DFT results

| Crystal | Symmetry | Case | Functional | Median free path (heat carriers) [nm] | Median speed (heat carriers) [km/s] | Median lifetime (heat carriers) [ps] |
|---|---|---|---|---|---|---|
| tetragonal CoGaRhO4 | P4122 | at 300 kelvin | r2SCAN+U | 210 | 3.5 | 54 |
| rhombohedral Zn2In2S5 | R3m | at 300 kelvin | r2SCAN+rVV10 | 27 | 2.1 | 13 |
| CaCrP2O7 | P-1 | at 300 K | r2SCAN+U | 6.0 | 2.8 | 2.1 |
| cubic Tl2PtCl6 | Fm-3m | at 300 kelvin | r2SCAN+rVV10 | 8.5 | 1.3 | 5.7 |
| BaSrMgP2 | Cmc21 | at 300 K | r2SCAN+rVV10 | 44 | 2.3 | 19 |
| rhombohedral Lu3AlO6 | R-3 | at 300 kelvin | r2SCAN | 130 | 2.9 | 36 |
| In4As3P | Pmm2 | at 600 K | r2SCAN+rVV10 | 290 | 2.3 | 120 |
| trigonal CuScS2 | P3m1 | at 600 kelvin | r2SCAN | 28 | 2.9 | 8.2 |
| rhombohedral Ni2FeRhO6 | R3 | at 600 kelvin | r2SCAN+U | 22 | 3.6 | 4.7 |
| cubic NiCu3 | Pm-3m | at 600 kelvin | r2SCAN | 4.3 | 2.6 | 1.5 |
| monoclinic Cu2B2SeS3 | C2 | at 600 kelvin | r2SCAN | 75 | 3.5 | 17 |
| Zn2CoO4 | P4122 | at 600 K | r2SCAN+U | 68 | 3.4 | 15 |
| trigonal NiGa2Se4 | P-3m1 | at 300 kelvin | r2SCAN+rVV10 | 48 | 2.1 | 21 |
| trigonal SrMgVF6 | P-31c | at 600 kelvin | r2SCAN+U | 11 | 2.7 | 3.7 |
| Cs2CeCl6 | P-3m1 | at 300 K | r2SCAN+rVV10 | 5.3 | 1.5 | 3.4 |
| alpha-TiNBr | - | at 600 kelvin | r2SCAN+rVV10 | 8.9 | 3.3 | 3.2 |